Calculated properties

[CHGNet 0.3.0 (machine-learned potential)] ZrRuN2 (No. 166), (11-20) face, 9.9 Å film: surface energy σ = 0.35 J/m^2
[PBE0@PBE] GeP (germanium phosphide) (No. 12), isolated sheet, 2 layers: ionisation energy = 5.40 eV
[PBE+D3(BJ)] In2SeS (No. 160), isolated sheet, 2 layers: mean distance to the closest neighbouring atom = 2.593 Å, vertical height h between the lowest and highest atoms = 13.48 Å, mean spacing of neighbouring layers = 8.206 Å
[PBE+D3(BJ)] MgCdSSe (P3m1), (11-20) surface, 12.5 Å film: ionisation energy = 6.19 eV
[PBEsol] K2NiF4-type Sr2MnO4, Mn_Sr^{0}, 28-atom cell (remark: doubtful: the moment doesn't fit the electron count, so bands are partly filled on this k-mesh): cell spin magnetic moment = 4.778 Bohr magnetons, largest on-site spin moment = 4.100 Bohr magnetons
[PW91] wurtzite magnesium telluride, (10-10) face, 4.0 Å film: EA = 3.02 eV
[r²SCAN0] W3S4Se2 (No. 8), W_Se^{0} (site 2 of 2), 27-atom cell (remark: doubtful): computed largest energy gap near the Fermi level = 2.080 eV
[LDA] In3Al2As5 (No. 44), (100) face, 8.4 Å film: ionisation energy = 5.32 eV
[EAM (force field)] TaW (Cmmm), (100) surface, 9.7 Å film: surface energy σ = 2.65 J/m^2
[HSE06] wolframite-type manganese tungstate: computed Eg = 2.11 eV
[PBE+D4] Al2PAs (No. 160), (11-20) face, 3.9 Å film: EA = 3.77 eV
[PBE] ZrTiSi4 (No. 22), (110) face, 4.3 Å film: workfunction = 3.56 eV
[PBE] NbWSi4 (No. 65), (100) face, 9.1 Å film (remark: doubtful: it includes the strain energy of another functional's geometry): surface energy σ = 2.13 J/m^2
[PBEsol] GeFe2O4 (No. 141), Bi_Ge, 1 in 4: lattice constant a = 6.012 Å, c-axis lattice parameter = 8.502 Å, average distance from the dopant site to its 4 nearest neighbors = 2.180 Å, atomic volume change ΔΩ/Ω0 = 5.867 %
[rVV10] H2CrO2 (No. 36), isolated sheet, 1 layer (remark: not the ground state): energy of cleavage = 0.84 J/m^2
[r²SCAN] Li4Au2GaPb (No. 160), Sn_Pb, 1 in 4 (remark: doubtful: it includes the strain energy of another functional's geometry): substitution energy = -0.44 eV